First-principles data

With rVV10, we obtain for In2PbCl2Br2 (#12) a formation enthalpy of -1.1 eV per atom.

With r²SCAN+D3(BJ), we obtain for rubidium lead trichloride (RbPbCl3) (#148) (remark: doubtful: it includes the strain energy of another functional's geometry) a formation enthalpy of -1.8 eV per atom.

With r²SCAN+rVV10, we obtain for Co5Si6 (#71) a formation enthalpy of -0.4 eV per atom.

With r²SCAN, we obtain for BaIrGa6 (#123) a formation enthalpy of -0.5 eV per atom.

Calculations on GaAlBSb3 (Cm) with PET-OMAD-S (machine-learned potential) yield a formation enthalpy of 0.1 eV per atom.

Calculations on Ti2Ni2Zn3 (#12) with r²SCAN yield a formation enthalpy of -0.3 eV per atom.

With PBEsol+D3, we obtain for InHSe (#2) (remark: doubtful: it includes the strain energy of another functional's geometry) a formation enthalpy of -0.3 eV per atom.

With PBEsol, we obtain for Au5Zn4Ge (P4/mmm) a formation enthalpy of -0.2 eV per atom.

Calculations on Ag4CuAuV2Te8 (I-4m2) with r²SCAN yield a formation enthalpy of -0.2 eV per atom.

Calculations on Sn7Ge4Pb (#156) with optB88-vdW (remark: doubtful: it includes the strain energy of another functional's geometry) yield a formation enthalpy of 0.1 eV per atom.

With MACE-MPA-0 (machine-learned potential), we obtain for Rh4PtSi2 (R-3m) a formation enthalpy of -0.5 eV per atom.

With r²SCAN+SOC, we obtain for Y2Ir4InGe3 (#115) (remark: doubtful: it includes the strain energy of another functional's geometry) a formation enthalpy of -0.7 eV per atom.

Calculations on BaPdSn2 (#15) with r²SCAN yield a formation enthalpy of -0.7 eV per atom.

With MACE-MPA-0 (machine-learned potential), we obtain for Hg3SnSe3Te (#38) a formation enthalpy of -0.2 eV per atom.

Calculations on Mo3Pt3Co2 (#25) with MACE-MPA-0 (machine-learned potential) yield a formation enthalpy of -0.1 eV per atom.

In experiments on Ga2O3 (C2/m), the formation enthalpy is -1083.5 kJ/mol, or -2.2459 eV/atom (298 K). With RPA@r²SCAN, we obtain for CaIrO3-type Ga2O3 (Cmcm) a formation enthalpy of -1.9 eV per atom.

With r²SCAN, we obtain for TiWIr6 (#187) a formation enthalpy of -0.6 eV per atom.

Calculations on AgInTeSe (P1) (P1 order with 58% unlike pairs) with r²SCAN yield a formation enthalpy of -0.4 eV per atom.

Calculations on Ba5Bi2OSe (P4/mmm) with SevenNet-0+D3(BJ) (machine-learned potential) yield a formation enthalpy of -1.6 eV per atom.

Calculations on USbTe (#129) with r²SCAN yield a formation enthalpy of -1.0 eV per atom.

With vdW-DF-cx, we obtain for LaW2Si2C (#123) (remark: doubtful: it includes the strain energy of another functional's geometry) a formation enthalpy of -0.4 eV per atom.

With PBEsol, we obtain for TiPt3Au2 (Cmmm) a formation enthalpy of -0.5 eV per atom.

With PBEsol, we obtain for PbCd2SeTe2 (#8) a formation enthalpy of -0.3 eV per atom.

With PBEsol, we obtain for In2GaSb3 (#12) a formation enthalpy of 0.0 eV per atom.